{"compound": "1T-zirconium ditelluride", "system": "+3% uniaxial strain parallel to [11-20]", "method": "DFT (LDA)", "density of states within about 0.2 eV of the Fermi level [states/eV per atom]": 0.305, "mean Fermi velocity [10⁵ m/s]": 4.112, "energy relative to the unstrained cell [meV/atom]": 5.587, "uniaxial stress, positive in tension [GPa]": 2.075}
{"compound": "Sr₅Mg", "space_group": "P4/mmm, No. 123", "system": "constrained to the Ca₅Mg lattice", "method": "hybrid DFT (HSE06)", "density of states within about 0.2 eV of the Fermi level [states/eV per atom]": 0.844}
{"compound": "CaCu5-type SrPt₅", "method": "DFT (PBEsol)", "density of states within about 0.2 eV of the Fermi level [states/eV per atom]": 0.595, "Drude plasma energy (mean over directions) [eV]": 4.817, "Drude plasma energy (along c) [eV]": 5.516, "resistivity times mean free path, ρλ (mean over directions) [10⁻¹⁶ Ω m²]": 12.31, "resistivity times mean free path, ρλ (in the basal plane) [10⁻¹⁶ Ω m²]": 15.17, "resistivity times mean free path, ρλ (along c) [10⁻¹⁶ Ω m²]": 8.935}
{"compound": "NiCu₂In₄", "space_group": "R-3m, No. 166", "system": "biaxially strained by +2% in the (0001) plane", "method": "AM05", "density of states within about 0.2 eV of the Fermi level [states/eV per atom]": 0.434, "mean in-plane stress, positive in tension [GPa]": 1.871}
{"compound": "Hf₂BSe", "space_group": "R3m, No. 160", "method": "TM", "density of states within about 0.2 eV of the Fermi level [states/eV per atom]": 0.403, "mean Fermi velocity [10⁵ m/s]": 4.416}
{"compound": "PdInSb", "space_group": "Fmmm", "method": "vdW-DF-C09", "density of states within about 0.2 eV of the Fermi level [states/eV per atom]": 0.365}
{"compound": "Zr₆CSb", "space_group": "R-3, No. 148", "method": "HISS+SOC", "density of states within about 0.2 eV of the Fermi level [states/eV per atom]": 0.297}
{"compound": "Ta₃Tl", "space_group": "P4/mmm, No. 123", "system": "at a pressure of 3 GPa", "method": "DFT (PBEsol)", "density of states within about 0.2 eV of the Fermi level [states/eV per atom]": 0.517, "mean Fermi velocity [10⁵ m/s]": 3.756}
{"compound": "D022 NbPd₃", "method": "r2SCAN+SOC", "density of states within about 0.2 eV of the Fermi level [states/eV per atom]": 0.453, "mean Fermi velocity [10⁵ m/s]": 4.729}
{"compound": "RuIrGa₂", "space_group": "Fm-3m, No. 225", "method": "DFT (PBEsol)", "density of states within about 0.2 eV of the Fermi level [states/eV per atom]": 0.328, "mean Fermi velocity [10⁵ m/s]": 7.342, "shear modulus (Hill average) [GPa]": 105.8, "Young's modulus (Hill average) [GPa]": 276.9, "elastic constant C11 [GPa]": 384.2, "elastic constant C12 [GPa]": 168.2}
{"compound": "TaVSi2As2", "space_group": "P4mm", "method": "DFT (r2SCAN)", "density of states within about 0.2 eV of the Fermi level [states/eV per atom]": 0.231, "Drude plasma energy (mean over directions) [eV]": 2.022, "Drude plasma energy (in the basal plane) [eV]": 1.899, "Drude plasma energy (along c) [eV]": 2.249, "resistivity times mean free path, ρλ (mean over directions) [10⁻¹⁶ Ω m²]": 50.85, "resistivity times mean free path, ρλ (in the basal plane) [10⁻¹⁶ Ω m²]": 55.57}
{"compound": "KO₈", "space_group": "I4mm, No. 107", "method": "r2SCAN+D4", "density of states within about 0.2 eV of the Fermi level [states/eV per atom]": 0.384}